compound & case & theory & remark & result \\
\hline
polar orthorhombic (Pca21) Hf0.5Zr0.5O2 with Ni on 9.38% of the cation sites and compensating vacancies on 4.69% of the O sites & stress-free, one quasi-random Zr15Hf14Ni3O61 cell, single domain, axis 1 the long one and 3 along the polarization as counted from fluorite & DFT-PBEsol & not checked against measurements; the gap is narrow, which makes responses unsure & piezoelectric coefficient e33 -0.87 C/m²; piezoelectric coefficient e31 -0.31 C/m²; piezoelectric coefficient e32 -0.71 C/m²; piezoelectric coefficient e15 0.04 C/m²; piezoelectric coefficient e24 1.00 C/m² \\
wurtzite GaN doped with 16.7% La on the cation sites & (0001) film, -3% biaxial strain, one Ga₄₀La₈N₄₈ SQS, single-domain & DFT (r2SCAN) & not checked against measurements & piezoelectric coefficient e33 0.41 C/m²; piezoelectric coefficient e31 -0.73 C/m²; piezoelectric coefficient e15 -0.62 C/m²; effective thin-film piezoelectric coefficient e31,f -0.87 C/m² \\
Si-substituted Pca2₁ Hf₀.₅Zr₀.₅O₂, 9.38% of cation sites & at zero stress, single quasirandom Zr₁₅Hf₁₄Si₃O₆₄ supercell without domain walls, tensor axes: 1 long axis, 3 along P (P = 0 in fluorite) & DFT-PBEsol & not checked against measurements; functionals disagree widely & piezoelectric coefficient e33 -2.70 C/m² \\
Hf₀.₅Zr₀.₅O₂:Sn (polar orthorhombic, Pca2_1) with Sn on 6.25% of cation sites and 3.12% of O sites vacant, the vacancies uncompensated & at zero stress, single quasirandom Hf₁₅Zr₁₅Sn₂O₆₂ supercell without domain walls, tensor axes: 1 long axis, 3 along P (P = 0 in fluorite) & DFT-PBEsol & not checked against measurements & piezoelectric coefficient e33 -1.24 C/m²; piezoelectric coefficient e31 -1.62 C/m²; piezoelectric coefficient e32 -1.71 C/m²; piezoelectric coefficient e15 -0.30 C/m²; piezoelectric coefficient e24 0.67 C/m² \\